According to PBE, fcc Fe (Fm-3m) (remark: not the ground state) has a B_0 of 210 GPa. Experimentally, it has a bulk modulus of 127 GPa (fcc, zero-pressure value from linear pressure fit, synchrotron X-ray diffraction).
At the PBE level, Al2SbAs (R3m) shows an average volume per atom of 26.8 Å³/atom.